Calculated properties

Crystal, Symmetry, Theory, Excess enthalpy over a mechanical mixture of Pbcn In2O3 and Pbcn Sc2O3 [meV per atom]
InScO3, "Pna21, orthorhombic", DFT-PBE, 16.99